Formula, Symmetry, Case, Functional, Result
rhombohedral Sc2GeTe4, No. 166, "temperature: 600, bands: hse06, carriers: holes, doping: 19", "AMSET without the carriers' screening of phonons (r²SCAN's bands fitted to HSE06's, with spin-orbit coupling)", "AMSET-calculated hole mobility μh at 600 K 20 cm²/Vs; hole mobility μh at 600 K along the second-highest-mobility axis (AMSET) 21 cm²/Vs; POP share of the total hole scattering rate at 600 K (pure crystal) 98 %; Fröhlich scattering rate for holes in the pristine material at 600 K 171.1 per ps; μh (p = 10¹⁹ cm⁻³, 600 K, AMSET) 19 cm²/Vs; hole conductivity σp from AMSET (10¹⁹ holes/cm³, 600 K) 31 S/cm"
trigonal Ti5Mn7, No. 164, -, "r²SCAN, from the optical spectrum", plasma frequency ωp of the free electrons 2.78 eV
wurtz-stannite Cu2MgSiSe4, -, -, r²SCAN+rVV10, bulk elastic modulus 68 GPa
tetragonal La4Zn2O, No. 139, -, r²SCAN+rVV10, volume 26.6 Å^3/atom
orthorhombic Cd(VO)2(PO4)2, No. 43, -, DFT-HSE06, "thermal-conductivity-weighted median phonon mean free path at 300 K from HSE06 BTE calculations 1.4 nm; four-phonon scattering rate normalized to the total rate for heat-carrying phonons at 300 K (BTE at the HSE06 level) 20.8 %; κL/κL,bulk for a grain size of 50 nm (HSE06, 300 K) 93.3 %"
SiSe, Cmcm, (010) surface, DFT-r2SCAN, ionisation energy 4.65 eV
Cd4In2O7, P63/mmc, -, DFT-r2SCAN, shear modulus G 24 GPa; Young's modulus E 67 GPa
rhombohedral ScAsO3, No. 160, -, "r²SCAN, of the electrons alone, at long wavelengths", linear birefringence 0.126; index of refraction (n) 1.936